PBE predicts that trigonal Zn<sub>3</sub>PbTe<sub>4</sub> in #156 has a mass per unit volume of 5.681 g/cc, an average nearest-neighbour interatomic distance of 2.734 Å, a lattice constant a of 4.408 Å, a lattice constant c of 15.87 Å and an average distance from the Pb site to its 4 nearest neighbors of 3.155 Å.
mBJ predicts that rutile TiO<sub>2</sub> in #136 (+2.25% shear deformation between [100] and [001]) has a calculated E<sub>g</sub> of 2.73 eV. In experiments on unstrained TiO2 (rutile, P42/mnm), the band gap is 3.0 eV (bulk).
PBEsol gives monoclinic Zr<sub>5</sub>HfN<sub>6</sub> in #12 a shortest Zr–X distance (X in the first shell) of 2.270 Å and a longest Zr–neighbour distance in the first coordination sphere of 2.305 Å.
rev-vdW-DF2 predicts that monoclinic Al<sub>2</sub>S<sub>3</sub> in #9 (in the Ga<sub>2</sub>S<sub>3</sub> lattice) (remark: doubtful) has a conduction-band effective mass of 0.31 m_0.
PBE+D3(BJ) gives trigonal MoWSSe<sub>3</sub> in #156 (-2.25% isotropic strain within the (0001) plane) a lattice constant a of 3.172 Å, a lattice constant c of 12.71 Å, a mass per unit volume of 8.225 g/cc, an average nearest-neighbour interatomic distance of 2.477 Å, a shortest W–X distance (X in the first shell) of 2.404 Å and a longest W–neighbour distance in the first coordination sphere of 2.526 Å.
r²SCAN gives MnFe2Ni9 in P-3m1 (-0.75% biaxial strain in the (0001) plane) a magnetic moment of 1.33 Bohr magnetons per atom.
LDA gives orthorhombic InB<sub>7</sub>N<sub>7</sub>P in #44 a DOS within ~0.4 eV of E<sub>F</sub> of 0.073 states/eV per atom.
PBEsol predicts that tetragonal InLaN<sub>2</sub> in #123 (at 12 gigapascals) (remark: doubtful) has a mean Fermi velocity ⟨v<sub>F</sub>⟩ of 3.298 10⁵ m/s.